{"compound": "Ba2PbTiO6", "space_group": "R-3m", "method": "r²SCAN", "cell volume per atom [Å^3/atom]": 14.2}
{"compound": "Ta4InC3", "space_group": "P63/mmc", "method": "r²SCAN", "cell volume per atom [Å^3/atom]": 13.3}
{"compound": "ZrTiHSe", "space_group": "P4/nmm", "method": "r2SCAN+rVV10", "cell volume per atom [Å^3/atom]": 15.2}
{"compound": "BaMg2P2", "space_group": "Pnma", "method": "HSE", "cell volume per atom [Å^3/atom]": 24.2}
{"compound": "Ba5Ag2(TeO6)(PO4)2", "space_group": "R-3m", "method": "r²SCAN", "cell volume per atom [Å^3/atom]": 15.3}
{"compound": "V5Pd51In8", "space_group": "I4mm", "method": "r²SCAN", "cell volume per atom [Å^3/atom]": 15.4}
{"compound": "Ta7Te4Se9", "space_group": "P1", "method": "r2SCAN+rVV10", "cell volume per atom [Å^3/atom]": 22.7}
{"compound": "Th5InAs4", "space_group": "R-3m", "method": "r²SCAN", "cell volume per atom [Å^3/atom]": 28.3}